{"formula": "TaSc3O", "sg": "Pm-3m", "xc": "SCAN+rVV10", "E_form [eV per atom]": -1.16}
{"formula": "ZnLa2Ge", "sg": "Fm-3m", "xc": "HSE", "E_form [eV per atom]": -0.60}
{"formula": "OsTa2", "sg": "P-3m1", "xc": "GGA-PBEsol", "E_form [eV per atom]": -0.30}
{"formula": "Hf3La", "sg": "Cmmm", "xc": "HSE", "E_form [eV per atom]": 0.34}
{"formula": "CdNa2OTe", "sg": "P4/mmm", "xc": "GGA-PBEsol", "E_form [eV per atom]": -0.97}
{"formula": "GaAu2Y2", "sg": "Cmmm", "xc": "GGA-PBEsol", "E_form [eV per atom]": -0.78}
{"formula": "tetragonal AIS", "xc": "PET-OMat-S (machine-learned potential)", "E_form [eV per atom]": -0.45}
{"formula": "InAl2Co4Mn", "sg": "Pmmm", "xc": "LDA", "remark": "doubtful: it includes the strain energy of another functional's geometry", "E_form [eV per atom]": -0.22}
{"formula": "SnSi4C", "sg": "Imm2", "xc": "GGA-PBEsol", "E_form [eV per atom]": 0.35}
{"formula": "Hg4Ce3Sr", "sg": "Im-3m", "xc": "GGA-PBEsol", "E_form [eV per atom]": -0.33}
{"formula": "Y3ScCu4Si4", "sg": "C2/m", "xc": "PET-OMat-S (machine-learned potential)", "E_form [eV per atom]": -0.66}
{"formula": "FeRuZrSc", "sg": "F-43m", "xc": "PET-OMat-S (machine-learned potential)", "E_form [eV per atom]": -0.38}
{"formula": "MoBaSe4", "sg": "I41/a", "xc": "r²SCAN", "E_form [eV per atom]": -0.99}
{"formula": "AlZr4", "sg": "I4/m", "xc": "SevenNet-0 (machine-learned potential)", "E_form [eV per atom]": -0.21}
{"formula": "CoAsTe", "sg": "Pmn21", "xc": "HSE", "remark": "doubtful: it includes the strain energy of another functional's geometry", "E_form [eV per atom]": -0.27}
{"formula": "Pd3Ge", "sg": "I4/mcm", "xc": "MS1", "E_form [eV per atom]": -0.50}
{"formula": "ZrKNO5", "sg": "C2/c", "xc": "GGA-PBEsol", "E_form [eV per atom]": -1.52}
{"formula": "HfSi7", "sg": "Fm-3m", "xc": "HSE", "E_form [eV per atom]": 0.31}
{"formula": "ZrHfGe2As2", "sg": "P4mm", "xc": "MACE-MPA-0 (machine-learned potential)", "E_form [eV per atom]": -0.73}
{"formula": "ZnBeTeS", "sg": "Pm", "xc": "SevenNet-l3i5+D3(BJ) (machine-learned potential)", "E_form [eV per atom]": -0.59}
{"formula": "SrNiRuGe2", "sg": "I-4m2", "xc": "MACE-MPA-0 (machine-learned potential)", "E_form [eV per atom]": -0.51}
{"formula": "ZnCu2Sr2O2Se2", "sg": "I4/mmm", "xc": "rMS-RPBEl", "E_form [eV per atom]": -1.31}
{"formula": "Pb2Cr", "sg": "P6422", "xc": "LAK", "remark": "doubtful: it includes the strain energy of another functional's geometry", "E_form [eV per atom]": 0.49}
{"formula": "Nd2PtCu", "sg": "Amm2", "xc": "PET-OMat-S (machine-learned potential)", "E_form [eV per atom]": -0.69}
{"formula": "NiRuBaO6", "sg": "P312", "xc": "SCAN+rVV10", "E_form [eV per atom]": -1.57}
{"formula": "Ag2CuSbSe4", "sg": "I-42m", "xc": "PBEsol+D3(BJ)", "remark": "doubtful: it includes the strain energy of another functional's geometry", "E_form [eV per atom]": 0.03}
{"formula": "Pb3Bi2S6", "sg": "R-3m", "xc": "rVV10", "E_form [eV per atom]": -0.60}
{"formula": "Zr5Nb", "sg": "C2/m", "xc": "HSE", "E_form [eV per atom]": 0.13}
{"formula": "Bi3Zn2Ba4P", "sg": "Cm", "xc": "rSCAN", "remark": "doubtful: it includes the strain energy of another functional's geometry", "E_form [eV per atom]": -0.92}
{"formula": "Pb4MgSe2S3", "sg": "Imm2", "xc": "PET-MAD-S 1.6 (machine-learned potential)", "E_form [eV per atom]": -0.83}
{"formula": "In4NP2Sb", "sg": "P-4m2", "xc": "PBEsol+D3", "remark": "doubtful: it includes the strain energy of another functional's geometry", "E_form [eV per atom]": 0.00}
{"formula": "ZrSiC2", "sg": "Pmn21", "xc": "r²SCAN", "E_form [eV per atom]": -0.29}